Simulation summary

compound & system & theory & remark & result \\
\hline
HCl adsorbed on amorphous Al2O3 with 7.2 OH per nm² & coverage 0.90 per nm², intact & r²SCAN+rVV10 & not checked against measurements; one small patch, and a learned potential made the glass; the surface is metastable, as it has a lower form; at best metastable, as a reacted form is lower in r2SCAN+rVV10 & adsorption energy (negative if bound) -0.53 eV \\
H2 adsorbed on Ir(111) precovered with 9.7 O per nm² & 1.03 nm² cell & optB88-vdW//rev-vdW-DF2 & the same calculation in rev-vdW-DF2 missed its lab check on clean surfaces; the search may have missed a lower arrangement of the layer & adsorption energy (negative if bound) -0.10 eV; change in adsorption energy from the clean surface (positive if weaker) -0.04 eV \\
HfCl4 adsorbed on GaN(0001), with three F for every four top Ga atoms & coverage 0.95 per nm², intact & rev-vdW-DF2//r²SCAN+rVV10 & not checked against measurements; the slab has an unscreened polarization field; a bond of the surface opens & adsorption energy (negative if bound) -2.46 eV \\
HBr adsorbed on hydroxylated monoclinic HfO2(001), with 7.6 bridging OH per nm² & coverage 0.95 per nm², intact & rev-vdW-DF2//r²SCAN+rVV10 & not checked against measurements; at best metastable, as a reacted form is lower in r2SCAN+rVV10 & adsorption energy (negative if bound) -0.34 eV \\
NO adsorbed on bare Cu(111) & coverage 1.14 per nm², intact & RPBE & the same calculation in r2SCAN+rVV10 missed its lab check & adsorption energy (negative if bound) -0.72 eV \\
SiI4 adsorbed on Ni/Si-terminated NiSi(111) & - & RPBE//rev-vdW-DF2 & the same calculation in rev-vdW-DF2 missed its lab check; some starts fell apart, so it may be short-lived & adsorption energy (negative if bound) 0.30 eV; formation energy (against HI(g), SiH4(g) and H2(g)) -2.02 eV \\
Ti(OiPr)4 adsorbed on TiN(111), with a full layer of O in the places of the next N & coverage 0.68 per nm², intact & vdW-DF2 & not checked against measurements; an idealized termination; a bond of the surface opens & adsorption energy (negative if bound) -2.42 eV \\
CH3NCH2 on CsCl-structured RuSi(110), mixed Ru/Si termination & - & RPBE//rev-vdW-DF2 & the same calculation in rev-vdW-DF2 missed its lab check & adsorption energy (negative if bound) -0.24 eV; formation energy (against CH4(g), NH3(g) and H2(g)) 3.08 eV \\